Computed values

Crystal  Space group  Theory  Result
Na₂Se₄SiZn  #121  r²SCAN  crystallographic density D_x 4.16 g/cm^3; energy above the convex hull of competing phases 38 meV/atom; cohesive energy E_c 3.24 eV/atom
CsSc2ThAsTe3  R3m  r²SCAN  crystallographic density D_x 6.12 g/cm^3; energy above the convex hull of competing phases 23 meV/atom; cohesive energy E_c 4.51 eV/atom; N(E_F) 0.42 per eV per atom